First-principles data

Crystal & Symmetry & System & Method & Atomic volume [Å³/atom] \\
\hline
Sn$_4$S$_5$Se$_3$ & Cm, monoclinic & -0.5% biaxial strain in the (001) plane & DFT (PBE) & 26.1 \\
TaPtS4 & P2/m & at 1.5 GPa & optB88-vdW & 19.5 \\